Computed values

According to r2SCAN+rVV10//rev-vdW-DF2, the reaction HI* + O* → OH* + I* on W(110) (remark: the same calculation in rev-vdW-DF2 missed its lab check) has an activation barrier from reactants adsorbed at infinite separation of 0.20 eV.

At the PBE0-D3(BJ)//ωB97X-D3(BJ) level, the gas-phase bond fission of ZrOCl yielding ZrO + Cl (remark: not checked against measurements; a ground state's spin is unsure) shows a bond dissociation energy (BDE) at 0 K of 4.89 eV.

According to r2SCAN meta-GGA, a Zn atom (bonded to 4 O; to 5 O without the defect; 3.89 Å from the defect) at an O vacancy holding one H (charge -1; as H on metal; the missing O was bonded to 1 Ga and 3 Zn; nearest metals Ga at 1.8 Å, Zn at 1.9 Å, Zn at 2.2 Å, Zn at 2.6 Å and Zn at 3.3 Å) in amorphous multicomponent oxide with In, Ga and Zn cations in a mole ratio of 1:3:6 (remark: not checked against measurements; a learned potential made the glass; metals trap two of the electrons, and in HSE06 such forms are almost never as stable as charge +1; without the cell's charged background, about 0.2 eV higher per unit of positive charge; with the core hole its sign may differ) has a Zn 1s binding energy shift in the initial-state approximation, relative to the Zn mean in the pristine film of -0.09 eV and an initial-state Zn 1s core-level binding energy shift relative to the same atom in the defect-free structure of -0.19 eV.

At the r2SCAN-D4/SMD//B3LYP-D4 with no outer waters level, the aqueous conversion of [In(H2O)6]³⁺ (octahedral, singlet) to [In(H2O)8]³⁺ (square antiprismatic, singlet) (reaction balanced with liquid water) (remark: not checked against measurements) shows a standard free energy change ΔG° at 25 °C of 18.6 kJ/mol.

According to B2GP-PLYP-D3(BJ)//ωB97X-D3(BJ), the gas-phase dissociation ZrCl2(OMe) → ZrCl2 + OCH3 (remark: not checked against measurements) has a bond dissociation energy (BDE) at 0 K of 5.36 eV.

At the LAK on r2SCAN geometries level, a Ga atom (bonded to 4 O at 1.81 to 1.89 Å) (the lower in coupling of 2 such) in amorphous InGaZnO4 of low density (4.75 g/cm³) (defect-free, quenched sample 7) (remark: such values missed their lab check; a learned potential made the glass) shows a nuclear quadrupole coupling constant C_Q of ⁷¹Ga of -17.0 MHz.

At the r2SCAN meta-GGA level, an O atom (bonded to 1 In and 3 Zn; 2.79 Å from the defect) at an O vacancy holding two H (charge 0; as two H on metals; the missing O was bonded to 1 In, 1 Ga and 1 Zn; nearest metals Zn at 1.9 Å, Ga at 1.9 Å, In at 2.3 Å, Zn at 3.4 Å and Zn at 3.5 Å) in amorphous multicomponent oxide with In, Ga and Zn cations in a mole ratio of 5:1:6 (remark: not checked against measurements; a learned potential made the glass; with the core hole its sign may differ) shows an O 1s binding energy shift in the initial-state approximation, relative to the O mean in the pristine film of 0.13 eV and an initial-state O 1s core-level binding energy shift relative to the same atom in the defect-free structure of -0.09 eV.

According to r2SCAN+rVV10, monoclinic (P21/c) HfO2 with Sc on 6.25% of the cation sites and compensating vacancies on 1.56% of the O sites (clamped to the polar phase's (001) plane at +1% biaxial strain, in its own lowest orientation, one quasi-random Hf30Sc2O63 cell) (remark: not checked against measurements) has an orientationally averaged static dielectric constant, clamped cell of 17.6, a static εzz at fixed strain, z along the film normal, the long axis along z and the twofold axis normal to z of 14.9, a mean optical dielectric constant of 4.57, a smallest eigenvalue of the static εr tensor at zero strain change of 14.6, an intermediate principal static dielectric constant at constant strain of 19.0 and a largest principal static εr at constant strain of 19.3.

According to r2SCAN+rVV10, the reaction Ru(tmm)(CO)3 → Ru(tmm)(CO)2* + CO (Ru(tmm)(CO)3 = tricarbonyl(trimethylenemethane)ruthenium) on chlorine-functionalized SiO2(101) in the α-cristobalite phase with 4.9 Cl per nm² (1.63 nm² surface unit cell) has a transition-state Bader charge of the reacting Cl atom of -0.77 e, a transition-state Bader charge of the reacting Ru atom of 0.83 e and a transition-state Bader charge of the reacting C atom of 1.17 e.

According to DFT (PBEsol), V_{O}-mediated S_{O} diffusion in monoclinic HfO2 (P21/c, no. 14) (path: the lowest for long-range travel within one plane, charge +2) (remark: not checked against measurements) has a migration barrier of 2.38 eV.

At the ωB97X-D3(BJ) level, gaseous YHCl2 (name: dichlorohydridoyttrium) shows a zero-point energy of 0.179 eV.

At the r2SCAN + T-matrix and Boltzmann transport level, Zr_{C} in beta-SiC (relaxed off-site Zr, interstitial–vacancy-like configuration, defect charge +2, excluding scattering by free electrons and holes) (remark: this method missed its lab check on dopants that give free carriers; the defect's scattering is probably a little low; may not be converged in the phonon mesh; rough, as it's largely extrapolated to long waves) shows a κL at 300 K with 1 × 10²¹ defects/cm³ of 55.2 W m⁻¹ K⁻¹.

At the r2SCAN+rVV10 level, wurtzite AlN alloyed with Li and Ta at 12.5% and 12.5% of the cation sites, respectively (unstressed, disorder represented by a single Al36Li6Ta6N48 quasirandom cell) (remark: the gap is narrow, which makes responses unsure) shows a basal-plane static dielectric constant at fixed strain of 10.64 and a static dielectric constant along c at fixed strain of 18.68.

At the LAK + defect scattering theory level, Si on Ta's site in Ta2Si (I4/mcm) (remark: not checked against measurements; spin-orbit coupling would change it) shows an orientationally averaged specific residual resistivity (dilute limit) of 29.3 μΩ cm per at.%.

According to ωB97X-D3(BJ), the abstraction Ta(CH3)3Cl2(g) + SiH3(g) → Ta(CH3)3Cl(g) + SiH3Cl(g) has a partial atomic charge (Hirshfeld) on Ta in product 1 of 0.62 e, a new Si–Cl bond length in the second product of 2.05 Å, a Si-Cl Mayer BO (bond formed, product 2) of 1.13 and a Hirshfeld partial charge q(Si) in the second product of 0.34 e.

According to DD-PBE0 on r2SCAN geometries, an extra Ba atom in amorphous SiO2 (charge +2, mean over cells) (remark: not checked against measurements; a learned potential made the glass; a lower path may be missing) has an Em (10 Å, from lowest-energy site) of 1.36 eV.

At the ωB97M-V//ωB97X-D3(BJ) level, the reaction FeF(CO)2(g) + e⁻ → Fe(CO)2(g) + F⁻(g) (remark: not checked against measurements; the double hybrid and the other functionals disagree; a ground state's spin is unsure) shows a reaction threshold energy from thermochemistry at 0 K of 1.76 eV.

At the scalar-relativistic CCSD(T) level, a free pair of neutral ruthenium and cesium atoms (lowest state found, referenced to the free atoms) (remark: not checked against measurements) shows a pair interaction energy at an interatomic distance of 2.4 Å of -0.519 eV.

At the DD-r2SCAN + one-dimensional multiphonon theory with HSE06 coupling level, V_{Si} in zincblende SiGe (F-43m, no. 216) (ordered compound, not a random alloy, M_tot(q = +1) = 1 μB, M_tot(q = 0) = 0 μB) (remark: the spin is unsure; a lower electronic state was found; from an extrapolated curve; near or past the s-wave limit, so it only shows fast capture; such values missed their lab check badly, and real capture can be far faster) shows a σp (direct multiphonon, 300 K, q = 0) of 9e-14 cm².

At the transition-state theory on optB88-vdW//r2SCAN+rVV10 level, the reaction O-H* + Ru(acac)3 → O-Ru(acac)2* + Hacac (Ru(acac)3 = tris(acetylacetonato)ruthenium) on a-WO3 surface (4.1 OH nm⁻²) representing the native oxide of tungsten (1.46 nm² supercell, gas pressure 10 Pa) (remark: r2SCAN+rVV10 missed its lab check on sticking probabilities; a higher saddle may lie on the way; an unconfirmed saddle; one patch of a glass that a learned potential made) shows a log10 of the site-normalized net reaction rate in s⁻¹ at 150 °C, with competing channels neglected of 2.3, a log10 of the site-normalized net reaction rate in s⁻¹ at 250 °C, with competing channels neglected of 3.7, a log10 of the site-normalized net reaction rate in s⁻¹ at 350 °C, with competing channels neglected of 3.1 and a log10 of the site-normalized net reaction rate in s⁻¹ at 450 °C, with competing channels neglected of 2.2.

According to RPBE//r2SCAN+rVV10, the reaction GeH3* → GeH* + H2(g) (elimination from an adsorbed fragment; the group's H leaves with one of its own H atoms) at the two atoms of one dimer (Ge-GeH3 and Ge-H) on otherwise H-passivated Ge(001)-2×1 surface (surface cell area 2.56 nm²) (remark: not checked against measurements; a higher saddle may lie on the way; the surface rearranged as it relaxed) has an activation barrier of 1.66 eV and an energy barrier of the reverse surface reaction, from adsorbed products of 0.46 eV.

At the r2SCAN+rVV10//rev-vdW-DF2 level, the reaction CH2C* → CH2* + C* on Si-terminated TiSi(210) (axes b < c < a) (remark: the same calculation in rev-vdW-DF2 missed its lab check) shows an energy barrier for the surface reaction from the adsorbed initial state of 1.91 eV.

At the rev-vdW-DF2 level, ZnCl2(a) → ZnCl(a) + Cl(a) on the Cu(111) facet (remark: this method puts whole depositions too far uphill) shows a reaction energy with each species adsorbed separately of -0.30 eV.

At the r2SCAN meta-GGA level, an O atom (bonded to 1 In and 2 Ga; 3.58 Å from the defect) at interstitial H (charge +1; as a hydroxyl; nearest metals In at 2.6 Å, In at 2.7 Å, Ga at 2.8 Å, In at 2.8 Å and Ga at 2.9 Å) in In-Ga-O in the amorphous phase (In:Ga at. ratio 1:1) (remark: not checked against measurements; a learned potential made the glass; without the cell's charged background, about 0.2 eV higher per unit of positive charge; with the core hole its sign may differ) shows an O 1s binding energy shift in the initial-state approximation, relative to the O mean in the pristine film of 0.72 eV and an initial-state O 1s core-level binding energy shift relative to the same atom in the defect-free structure of 0.09 eV.